Calculated properties

With DFT-r2SCAN, we obtain for ordered Mg0.25Zn0.75Ge0.5Si0.5N2 (P1) an energy of mixing from Zn2GeSiN4 and Mg2GeSiN4 in the P21 structure of -2.081 meV/atom.